We ran GGA-PBEsol on a (100) film of Ta3Ga2 (about 10 Å thick, with Cd for the outermost Ga) and found that its work function is 4.46 eV.
We ran HSE06 on a thin (11-20)-oriented layer of Bi (~9 Å thick, outermost Bi replaced by In) (remark: doubtful: this k-mesh is coarse for a metal) and found that its work function is 4.05 eV.
We ran GGA-PBE on a GaLa3(111) slab (space group Pm-3m) (d_slab = 5.7 Å) and found that its work function is 3.01 eV.
We ran r²SCAN on the (001) surface of TiIrSi2 (space group P21/m) (12.0 Å film) and found that its work function is 5.00 eV.